WO3 [P21/c], Rh on W's site by DFT-HSE06 (remark: a charge may not be stable) -> emission width at 300 K (hole capture at charge -2) 0.62 eV
bare Cu(111), surface Cu atom (bonded to 9 Cu, and to 2 Co of the adsorbate; level with the adsorbate-free surface's top heavy atom) beside intact adsorbed Co2(CO)8, coverage 1.14 per nm² by r²SCAN+rVV10 (remark: at best metastable, as a reacted form is lower) -> shortest bond length Cu-Cu 2.48 Å, longest bond length Cu-Cu 2.56 Å, bond length Cu-Co (to the adsorbate) 2.65 Å
amorphous HfO<sub>2</sub> surface at a coverage of 6.7 OH per nm², C atom (in C7H11HfN; bonded to H, 2 C and Hf; one of 5 alike) of the adsorbed product of the step O-H* + O-Hf(C5H5)(NMe2)2* → (O)2Hf(C5H5)(NMe2)* + HNMe2 (earlier: HfCp(NMe2)3 binds at O-H and loses NMe2 as HNMe2), surface coverage 0.84 nm⁻² by HSE06 ΔSCF on r²SCAN+rVV10 geometries (remark: not checked against measurements; one small patch, and a learned potential made the glass; the product may have lower forms) -> core-level C 1s binding-energy shift (relative to C bonded to H, 2 C and Hf in gaseous HfCp(NMe2)3) -0.74 eV
OH on (CH<sub>3</sub>)<sub>3</sub>CN-precovered Mo(321) (3.0 (CH<sub>3</sub>)<sub>3</sub>CN/nm²), in-plane cell area 1.67 nm² by optB88-vdW//rev-vdW-DF2 (remark: the same calculation in rev-vdW-DF2 missed its lab check on clean surfaces; the layer has a lower arrangement that the search missed; the search may have missed a lower arrangement of the layer) -> formation energy (against H2O(g) and H2(g)) -1.71 eV
first transition state in the aqueous cleavage of the Si-Si bond of SiH(SiH<sub>3</sub>)<sub>2</sub>-SiH<sub>3</sub> (a cluster model of silicon) by OH⁻, 2 further explicit waters, etchant at 1 mol/L, associative path; at this point: Si-O forms by B3LYP-D4/C-PCM -> Si-Si distance (bond to the leaving group) 2.338 Å, magnitude of the imaginary frequency 100 cm-1, Si-O distance (forming bond) 2.235 Å, angle between the forming bond and the bond to the leaving group 82 degrees
reaction SiH3N(CH3)2* → N(CH3)2* + SiH3* on Co/Si-terminated CoSi(100) precovered with 1.9 (EtCp) per nm², in-plane cell area 1.56 nm² by harmonic transition-state theory on RPBE//rev-vdW-DF2 (remark: only an estimate, as no saddle converged; may be too fast, as any rise to the separated fragments isn't counted) -> log10 of the reaction probability per collision from the gas (300 °C, if the layer doesn't block it) -10.9
ZrO<sub>2</sub> in the polar orthorhombic Pca2_1 structure with S substituted on 3.12% of the anion sites, Zr<sub>32</sub>O<sub>62</sub>S<sub>2</sub> cell relaxed to zero stress, P reversal in 32 f.u., lowest-energy path obtained with no constraints imposed by DFT (LDA) (remark: not checked against measurements) -> switching barrier 31.6 meV per formula unit
OH-terminated amorphous SiO<sub>2</sub> (4.1 OH nm⁻²), band of the C-H stretch of CH bonded to two C and Ru (5 modes per cell) at the reacting site before the step O-H* + O-Ru(C5H5)* → (O)2Ru* + CpH (earlier: RuCp2 binds at O-H and loses Cp as CpH), in-plane cell area of 1.5 nm² by r²SCAN+rVV10 (remark: one small patch, and a learned potential made the glass) -> mean length of the stretching bonds 1.081 Å, Cartesian force constant between the bond's two atoms (along the bond) 33.8 eV/Å²
In-Zn-O in the amorphous phase (In:Zn at. ratio 1:2), Zn atom (bonded to 4 O at 1.95 to 2.02 Å), sample 5, generated by quenching, no defect introduced by HSE06 on r²SCAN geometries (remark: such values missed their lab check; a learned potential made the glass) -> quadrupole coupling C_Q of ⁶⁷Zn -12.1 MHz
wurtzite CdS (P63mc) with I on 6.25% of the S sites (1.2×10²¹ cm⁻³), periodic array of neutral dopants, at the undoped r2SCAN+rVV10 lattice, no spin-orbit coupling by TASK on r²SCAN geometries (remark: not checked against measurements) -> Fermi level above the conduction band edge (undoped host with as many electrons in rigid bands) 1.203 eV, density of states at the Fermi level (undoped host with as many electrons in rigid bands) 2.4e+21 per eV per cm³
cubic Y2O3 [Ia-3], Zr on Y's site next to a vacancy of O, charge 0, spin 1/2, on the Y site with 6 O at a mean 2.28 Å, about C1 symmetry, nucleus: Y with 5 O at 2.23 to 2.32 Å, 4.3 Å from the atom with the most spin by r²SCAN on HSE06 geometries (remark: the isotropic part lacks core polarization) -> isotropic ⁸⁹Y hyperfine coupling a -38.2 MHz, axial ⁸⁹Y hyperfine coupling b (A∥ = a + 2b) -4.64 MHz
interstitial O near the interface of amorphous Al2O3 on amorphous InGa3Zn2O8, 2.4 Å into the amorphous Al2O3 from interface 1, bonded to 3 Al + 1 O at charge 0, bonded to 4 Al at charge -2 by TASK (remark: one site in one model; shallow levels aren't counted) -> stable charge with the Fermi level at the VBM of amorphous InGa3Zn2O8 0.00 e, stable charge with the Fermi level at the CBM of amorphous InGa3Zn2O8 -2 e
abstraction reaction B(CH<sub>3</sub>)<sub>3</sub> + Br → B(CH<sub>2</sub>)(CH<sub>3</sub>)<sub>2</sub> + HBr in the gas phase by transition-state theory with Eckart tunneling on ωB97M-V//ωB97X-D3(BJ) -> log10 of the reaction probability per collision (100 °C, high-pressure limit) -7.7, log10 of the reaction probability per collision (200 °C, high-pressure limit) -6.5, log10 of the reaction probability per collision (300 °C, high-pressure limit) -5.7, log10 of the reaction probability per collision (400 °C, high-pressure limit) -5.1
NaCl-type MgO with 4 Sc on Mg sites and 2 vacant Mg sites in 16 formula units, lowest-energy ordering found, stress-free, C2/m symmetry, pseudocubic a ≤ b ≤ c, single-domain clamped crystal at 0 K by DFT-PBEsol (remark: the same calculation in r2SCAN+rVV10 missed its lab check; r2SCAN+rVV10 misses the rise in permittivity seen in real (Be,Mg)O films) -> mean static permittivity 13.9, static permittivity along a 13.9, static permittivity along b 13.9, static permittivity along c 13.9
β-Si3N4 [P63/m], Tc on Si's site, net spin 0 μB at charge -3 and 1 μB at charge -4, in a metastable form at charge -4 by DD-r²SCAN (remark: one charge is never the lowest (negative U); an unsure charge correction) -> transition level above valence band (-3/-4) 6.29 eV, transition level below conduction band (-3/-4) 0.66 eV
aqueous-phase reaction of HF<sub>2</sub>⁻ with Si(SiH<sub>3</sub>)(OH)<sub>2</sub>-SiH<sub>3</sub> (Si cluster model) that breaks the Si-Si bond, extra explicit waters: 6, etchant: 1 M, mechanism: associative by ωB97M-V/SMD//B3LYP-D4 (remark: this method missed its lab check; the change with temperature is unreliable) -> Gibbs energy barrier at 80 °C (largest rise from the reactants or any minimum reached first) 68.1 kJ/mol, log10 of the Eyring rate per bond in s⁻¹ (80 °C, 1 mol/L of etchant) 2.8
Co in place of Al at the NiAl(110) / 3C-SiC(111) (Si-terminated) coincidence interface, solute coverage 1 atom per 1.16 nm², 10:14 coincidence cell, 10.9° rotation, SiC strained 1.4% and -0.6% by DFT-PBEsol (remark: the same calculation in r2SCAN missed its lab check; an idealized interface, with no sites tried inside the SiC) -> Rice-Wang change in the work of separation per solute atom (negative if embrittling) (solute on the NiAl fracture surface) 0.25 eV
Mg interstitial in a-Na<sub>2</sub>Si<sub>2</sub>O<sub>5</sub>, ensemble mean over amorphous models, lowest-energy site in each by HSE06 on r²SCAN geometries (remark: not checked against measurements; a learned potential made the glass; a charge between them is left out, as it didn't stay on the guest) -> transition level above valence band (+2/0) 4.40 eV
GaF3(01-12) with one added GaF3 unit, reaction Ga(OCH3)2* + F* → GaF(OCH3)2(g) at the added Ga atom (originally bonded to 6 F), 2.01 nm² cell by RPBE//r²SCAN+rVV10 (remark: not checked against measurements) -> desorption energy of the etch product 1.47 eV
OH-terminated amorphous Al<sub>2</sub>O<sub>3</sub> (7.2 OH/nm²), reaction O-H* + TiCl4 → O-TiCl3* + HCl (first ligand exchange), A = 1.11 nm² per surface cell by ωB97M-V//r²SCAN+rVV10 (remark: r2SCAN+rVV10 missed its lab check on barriers; a lower path may exist; one patch of a glass that a learned potential made; other bonds change too) -> activation barrier (from the adsorbed state) 0.84 eV, transition-state energy (relative to the separated reactants) -0.86 eV, reverse barrier (from the adsorbed products) 0.44 eV, overall barrier (largest rise from any state to a later one, desorption included) 0.84 eV
β-phase ZrF<sub>4</sub>(100) with a single added ZrF<sub>4</sub> unit, reaction Zr(CH3CN)* + CH3CN(g) → Zr(CH3CN)2* at the added Zr atom (originally bonded to 6 F), surface area of 1.54 nm² per cell by ωB97M-V//r²SCAN+rVV10 (remark: not checked against measurements) -> reaction energy of the ligand's uptake -1.29 eV
atomic O on Ir(111) pre-covered by 1,1,1,5,5,5-hexafluoropentane-2,4-dionate at 1.9 per nm², 1.61 nm² cell, hfac: hexafluoroacetylacetonate by rev-vdW-DF2 (remark: this method missed its lab check on clean surfaces; the clean surface's cell may differ in width) -> change in adsorption energy from the clean surface (positive if weaker) 0.13 eV
Ga adatom on a free-standing 1T-HfSe<sub>2</sub> monolayer with a nearest-neighbour Se divacancy across the layer, one vacancy in the top and one in the bottom face, at the highest point of the minimum-energy path through the sheet by r²SCAN+rVV10 -> distance from the sheet's mid-plane 0.02 Å, Bader charge of Ga -0.46 e, shortest Ga-Hf distance 2.58 Å, deformation energy of the sheet 0.73 eV
polar orthorhombic Hf<sub>0.25</sub>Zr<sub>0.75</sub>O<sub>2</sub> with Si substituting for 6.25% of the cations, no applied stress, one quasirandom Zr<sub>23</sub>Hf<sub>7</sub>Si<sub>2</sub>O<sub>64</sub> supercell, single-domain homogeneous reversal by way of the T phase (P4_2/nmc) by r²SCAN+rVV10 (remark: a more distorted form of the stress-free polar phase is lower) -> volume per cation site (at the transition state) 33.72 Å³, calculated band gap (at the transition state) 4.41 eV
homogeneous gas-phase step Cu(Me-amd) + CH<sub>3</sub> ⟶ Cu(CH<sub>3</sub>NC(CH<sub>3</sub>)NCH<sub>2</sub>) + CH<sub>4</sub>, with Me-amd = N,N'-dimethylacetamidinate, Me-amd: N,N'-dimethylacetamidinate by transition-state theory with Eckart tunneling on PW6B95-D3(BJ)//ωB97X-D3(BJ) (remark: not checked against measurements; overstated, as the saddle lies below the reactants) -> log10 of the rate constant in cm³ molecule⁻¹ s⁻¹ (100 °C, high-pressure limit) -9.5, log10 of the rate constant in cm³ molecule⁻¹ s⁻¹ (200 °C, high-pressure limit) -10.2, log10 of the rate constant in cm³ molecule⁻¹ s⁻¹ (300 °C, high-pressure limit) -10.8, log10 of the rate constant in cm³ molecule⁻¹ s⁻¹ (400 °C, high-pressure limit) -11.1
pristine (100) face of ZrN, ordered monolayer of the thiol C10H5F17S (R-SH → RS* + ½ H2, R = 1H,1H,2H,2H-perfluorodecyl), coverage 2.73 molecules nm⁻², 2 per surface cell by rev-vdW-DF2 (remark: this kind of calculation missed its lab check; such tilts were far too large) -> mean tilt of the tails from the surface normal 45 degrees
β-SiC, substitutional Ga impurity at the C site, 1 × 10^20 defects per cm^3, each with charge +1 and 2 unpaired electrons, no phonon scattering by free carriers by PBEsol (partly with r²SCAN force constants) + T-matrix and Boltzmann transport (remark: the same calculation in r2SCAN missed its lab check on dopants that give free carriers; the defect's scattering is probably a little low; leaves out scattering by the defect's spin or reorientation; rough, as its electronic state depends on the k-points; sensitive to a small gap between the defect's levels) -> mean phonon-defect scattering rate from the force-constant change alone (2 THz) 1.0 ns⁻¹, mean phonon-defect scattering rate from the force-constant change alone (3 THz) 7.4 ns⁻¹, mean phonon-defect scattering rate from the force-constant change alone (4 THz) 43 ns⁻¹, mean phonon-defect scattering rate from the force-constant change alone (6 THz) 300 ns⁻¹, mean phonon-defect scattering rate from the force-constant change alone (8 THz) 210 ns⁻¹, mean phonon-defect scattering rate from the force-constant change alone (12 THz) 130 ns⁻¹
wurtzite BeO, interstitial S diffusion, path: the lowest for long-range travel, charge -2 by DFT-HSE06 (remark: not checked against measurements) -> migration barrier 3.59 eV, migration volume (positive if pressure raises the barrier) 2.7 Å³, slope of the migration barrier with tensile biaxial strain in the (001) plane -250 meV/%, slope of the migration barrier with tensile strain under uniaxial stress along [100] (minimum over orientations) -238 meV/%, slope of the migration barrier with tensile strain under uniaxial stress along [100] (maximum over orientations) 77 meV/%
additional Ar atom in a-Ta<sub>2</sub>N, averaged over supercells, no ZPE correction by RPBE on rescaled r²SCAN geometries (remark: not checked against measurements; the chain of hops may not join up in DFT; leaves out a cell with no converged saddle; for H in metallic glasses such barriers are mostly above the measured ones; a learned potential made the glass) -> activation energy of permeation (per atom, from Ar gas) 9.16 eV
dissociation step *RuO(OH) → *RuO + *OH on the (110) facet of RuAl terminated by both Al and Ru by RPBE//rev-vdW-DF2 -> activation barrier from the adsorbed reactant 0.61 eV
freestanding (011)-oriented Hf<sub>0.5</sub>Zr<sub>0.5</sub>O<sub>2</sub> thin film 8 cation layers thick, cut from the ferroelectric orthorhombic Pca2_1 phase, polar direction c, Hf/Zr/Hf/Zr plane sequence, each surface loses 1 O and gains as many NH per 37 Å² cell by one-shot HSE06 on r²SCAN+rVV10 orbitals and geometries (remark: not checked against measurements) -> energy of the crystal that it was cut from relative to the bulk monoclinic (P21/c) phase 66.1 meV per cation
bixbyite In2O3 [Ia-3], N on O's site next to Zn on In's site, charge +3, spin 1/2, on the In site with 6 O at a mean 2.19 Å, about C1 symmetry, nucleus: In with 5 O at 2.07 to 2.17 Å, 3.69 Å from the atom with the most spin by DD-PBE0 on HSE06 geometries (remark: the sign means little, as η is near 1) -> quadrupole coupling eQVzz/h of ¹¹⁵In -192 MHz